First-principles data

Calculations on Cd₄SeTe₅Zn₂ [No. 156] (+1.5% (0001) biaxial strain) with r2SCAN (remark: without LO-TO splitting) yield a highest optical phonon frequency at Γ of 214 1/cm. Calculations on Pd₃Ti [No. 139] with HSE06 yield a theoretical VBM–CBM gap of 0.00 eV.